Calculations on InGa3Se4 (P3m1) with PBE+D3(BJ) yield a formation energy of -0.53 eV/atom. With LDA, we obtain for MgLi2 (Fd-3m) a D(E) averaged from about 0.2 eV below to about 0.2 eV above EF of 0.526 states/eV per atom. Calculations on NiCoFeHf (Pmm2, No. 25) with PBEsol yield a density of 11.22 g/cc, an average nearest-neighbor distance of 2.498 Å, a unit-cell edge length a of 3.081 Å, a lattice constant b of 3.162 Å, a cell length c of 5.347 Å and a mean Hf-site bond distance (CN = 12) of 2.723 Å. Calculations on Ni4Ti4GeSi3 (Pm, No. 6) (at a pressure of 16 GPa) with PBEsol yield a unit-cell edge length a of 5.953 Å, a lattice constant b of 3.553 Å, a cell length c of 6.836 Å, a density of 6.696 g/cc, an average nearest-neighbor distance of 2.329 Å and a shortest Ge–neighbor distance in the first coordination shell of 2.286 Å. Calculations on alpha-VSr2O4 with vdW-DF-cx yield a net magnetization of 0.12 μ_B/atom. With HSE06, we obtain for a two-dimensional structure of Sn3ZnO4 (lattice fixed to that of CdSn3O4) (remark: doubtful) an ionization potential (IP) of 5.73 eV. Calculations on TiRu (P4/nmm) (on the lattice of TiCu) with r2SCAN yield a D(E) averaged from about 0.2 eV below to about 0.2 eV above EF of 0.748 states/eV per atom and a mean Fermi velocity ⟨vF⟩ of 3.618 10⁵ m/s. With PET-OMat-S+D3(BJ) (machine-learned potential), we obtain for WSeTe (P63mc, No. 186) ((0001)-plane biaxial strain: -0.75%) a volume of 21.8 Å³/atom.